Simulation summary

[r2SCAN meta-GGA] Bi1 Ge2 Ti5 (space group Fmmm, no. 69), Ge-site Zn (ZnGe), on 1 of 8 sublattice sites: substitution energy = 1.63 eV